Computed values

## a-Al2O3-coated a-In3GaZn2O8, Zn atom (bonded to 2 O at 1.93 to 1.96 Å, 1 Zn at 2.57 Å and 1 Al at 2.64 Å; 1.7 Å from the defect's centre; 0.7 Å into the amorphous In3GaZn2O8 from the interface) at an O vacancy (charge 0; 0.4 Å into the amorphous Al2O3 from the interface) in a stack
HSE06 results
remark: one small model of the interface
ground-state Zn partial charge from intrinsic atomic orbitals: 1.32 e